DFT results

[r2SCAN on r2SCAN+rVV10 geometries] adsorbate-free β-Si₃N₄(0001), Si atom (in C8H21N2Si; bonded to H and 2 N, and to N of the surface) of reacted SiH2(NEt2)2 (split into C8H21N2Si (on N and Si) and H (on Si)), coverage 0.67 per nm² (remark: the surface is metastable, as it has a lower form; other products may be lower): ground-state Bader charge of Si = 2.94 e, Bader charge on core-ionised Si, counting the hole's positive charge = 2.64 e, increase in the adsorbate's Bader electron population with the core hole (an overestimate of the charge transfer) = 0.40
[DFT (r2SCAN)] 4H-SiC, substitutional beryllium impurity at the silicon site complexed with a substitutional titanium impurity at the silicon site, 4H polytype, charge -2, on the Si site with 4 C at 1.89 to 1.90 Å and the Si site with 4 C at 1.88 to 1.89 Å: Bader charge on a single Si atom at 3.7 Å from the defect centre = 2.72 e, average net Bader charge of 2 silicon atoms at a distance of 4.0 Å from the defect centre = 2.73 e, average net Bader charge of 2 silicon atoms at a distance of 4.3 Å from the defect centre = 2.73 e